First-principles data

Q: What does BLYP give for the (1 0 0) Hf$_2$Pd surface (I4/mmm, tetragonal) (film thickness 8.2 Å)?
A: The DOS within ~0.2 eV of E$_F$ is 0.796 states/eV per atom.

Q: What does r²SCAN give for TiSi2O6 (C222)?
A: The calculated widest band gap in the vicinity of the Fermi level is 4.676 eV and the calculated highest occupied to lowest unoccupied eigenvalue gap is 4.676 eV.

Task: estimate the PBE result for SnSi$_2$Ge$_3$ (Cm, monoclinic).
Answer: atomic volume 24.4 Å3/atom

When Au (Fm-3m) is measured, the mean surface energy is 1.41 J/m² (near melting point).
Q: What does PBEsol give for the (1 1 0) bcc gold surface (film thickness 7.0 Å) (remark: doubtful: it includes the strain energy of another functional's geometry)?
A: The surface energy is 1.13 J/m².